Calculated properties

The reaction Si-Si + NH3 → Si-NH2 + H-Si of one molecule with one Si-Si bond in amorphous Si₅₂N₅₆H₁₆ (a model of Si-rich SiN:H at 13 at.% H concentration) (typical 2.34 Å Si–Si bond, attacked Si bonded to 3 N and 1 Si, leaving Si to 2 N and 2 Si at angles 98°, 118°, 121° to the bond, molecule adjacent but unreacted) was studied in r²SCAN+rVV10 (remark: the glass is a bond-switching model; other bonds change too), where its distance from the attacked Si to the leaving Si equals 2.35 Å, its distance from the attacked Si to the molecule's N equals 4.10 Å, its distance from the molecule's N to the transferred H equals 1.03 Å and its distance from the leaving Si to the transferred H equals 3.18 Å.